First-principles data

ordered In₀.₁₂₅Al₀.₈₇₅P₀.₆₂₅As₀.₃₇₅ (space group Cm), neutral As monovacancy (V_As) (site 2 of 3), 32-atom host supercell / r2SCAN meta-GGA / mean outward NN displacement Δr around the defect: -0.154 Å / max. displacement of host atoms: 0.801 Å